Computed values

Formula	Symmetry	System	Method	Remark	Result
glassy SiO_x at x = 1.5 (Si44O66 structural model)	-	one He atom, at one cell's bottleneck, in a ring of 7 Si and 6 O atoms, centred 2.16 Å from the nearest atom of the undisturbed glass, closest contact He to O 2.34 Å, at the transition state	r2SCAN+rVV10	the glass is a bond-switching model	Bader atomic charge Q(He) -0.02 e; maximum atomic displacement of the glass 0.18 angstrom; host strain energy 0.05 eV
amorphous-phase La2O3	-	one He atom, most stable site in a single supercell, center 2.63 Å from the nearest unperturbed host atom, shortest guest–host distance d(He–O) = 2.67 Å, static	r2SCAN+rVV10	a learned potential made the glass; a structure isn't fully relaxed	Bader atomic charge Q(He) -0.03 e; maximum atomic displacement of the glass 0.04 angstrom; host strain energy 0.00 eV
WN	Pm-3m	He trapped at a vacancy of N, He next to 5 N	r2SCAN	-	partial charge on helium from Bader analysis -0.07 e; QTAIM atomic basin volume of He 4.4 Å³
Co	Fm-3m	interstitial He, ferromagnetic, most stable site, He next to 4 Co	RPBE	-	partial charge on helium from Bader analysis -0.12 e; QTAIM atomic basin volume of He 3.7 Å³; atomic magnetic moment of helium 0.02 μ_B; defect-induced change in the total magnetic moment -0.5 μ_B
borosilicate glass (BSG) with 4 B atoms per 15 Si atoms (Si30B8O72 cell)	-	one He atom, at one cell's bottleneck, in a ring of 6 Si, 2 B and 8 O atoms, centred 2.07 Å from the nearest atom of the undisturbed glass, closest contact He to O 2.26 Å, at the transition state	r2SCAN+rVV10	the glass is a bond-switching model	Bader atomic charge Q(He) -0.02 e; maximum atomic displacement of the glass 0.20 angstrom; host strain energy 0.07 eV
amorphous Y2Si2O7	-	one He atom, at one cell's bottleneck, in a ring of 3 Y, 3 Si and 6 O atoms, centred 1.92 Å from the nearest atom of the undisturbed glass, closest contact He to O 2.19 Å, at the transition state	r2SCAN+rVV10	a learned potential made the glass	Bader atomic charge Q(He) -0.04 e; maximum atomic displacement of the glass 0.31 angstrom; host strain energy 0.18 eV